When Pd substituting for Ir in Mg3Y3Ir2Al in P31m (1 in 6) is calculated with r2SCAN, the substitutional energy is -0.15 eV.

When Ni substituting for Cu (site 2 of 3) in MnPd4Cu3 in P4/mmm (1 in 12) is calculated with PBEsol (remark: not the ground state), the substitutional energy is 0.49 eV.

We ran MACE-MPA-0 (machine-learned potential) on P_N (site 2 of 2) in Hf8Al2C3N3 in No. 164 (1-in-9 replacement) and found that its substitutional energy is 2.18 eV.

When Ni_Cu in La3Cu2Al3 in No. 11 (1-in-8 replacement) is calculated with PBEsol, the substitutional energy is -0.27 eV.

When Ga_Zn (7-fold site) in La2Zn6Ge3 in No. 189 (1-in-18 replacement) is calculated with r2SCAN, the substitutional energy is 0.46 eV.

When Fe_Rh in ZrRhP in No. 62 (1-in-8 replacement) is calculated with MACE-MPA-0 (machine-learned potential), the substitutional energy is 0.62 eV.

When S_P (next to 1 B) in Ga2B3P5 in No. 44 (1-in-15 replacement) is calculated with r2SCAN, the substitutional energy is 0.52 eV.

When Ge_Sb in SrMn2Sb2 in No. 164 (1-in-12 replacement) is calculated with PET-OMat-S (machine-learned potential), the substitutional energy is 0.43 eV.

We ran r2SCAN on Li_Fe in FeIn2Se4 in No. 121 (1-in-5 replacement) and found that its substitutional energy is -1.53 eV.

When P_Se (site 2 of 2) in Pb8SSe6Te in No. 65 (1-in-12 replacement) is calculated with r2SCAN, the substitutional energy is 2.00 eV.

We ran r2SCAN on Pt_Au in NbAu2 in No. 63 (1-in-24 replacement) (remark: doubtful) and found that its substitutional energy is -1.10 eV.

When Pb substituting for Sb in A15 V3Sb in Pm-3n (1 in 8) is calculated with r2SCAN, the substitutional energy is 1.73 eV.

We ran PBEsol+D3 on In_Zn (site 2 of 2) in MgHgZn2Te4 in No. 160 (1-in-8 replacement) (remark: doubtful: it includes the strain energy of another functional's geometry) and found that its substitutional energy is 0.51 eV.

We ran PBEsol on Pb_Al (site 2 of 5) in La2AuAl7 in No. 99 (1-in-28 replacement) and found that its substitutional energy is 0.95 eV.

We ran HSE06 on Zr_Ti (site 1 of 2) in Ti3Rh in No. 63 (1-in-24 replacement) (remark: doubtful: it includes the strain energy of another functional's geometry) and found that its substitutional energy is 0.75 eV.

We ran r²SCAN+SOC on Cs_Ba in Ba2IrGaN in No. 123 (1-in-12 replacement) and found that its substitutional energy is 1.82 eV.